DFT results

At the r²SCAN+rVV10 level, one CH4 molecule in hydrogenated amorphous silicon carbide (SiC:H) with 42% H (modelled as Si40C44H60) (at one cell's bottleneck, in a ring of 9 Si and 9 C atoms, centred 1.29 Å from the nearest atom of the undisturbed glass, closest contact H to H 1.69 Å, at the transition state) (remark: the glass is a bond-switching model) shows a q_Bader(molecule) of -0.02 e, a longest molecular bond length of 1.090 Å, a max. glass-atom displacement of 1.49 Å and a strain energy of the glass network of 1.27 eV.
At the DFT (PBEsol) level, randomly distributed substitutional Ge on Ru sites in ruthenium (Ru) (#194) (3.1 for every 100 atomic sites of the perfect crystal) shows a volumetric mass density of 12.5 g/cm^3 and a ΔV/V_0 vs. the defect-free crystal with equal site count (uncertainty ≥ 0.5 percentage points) of 0.2 %.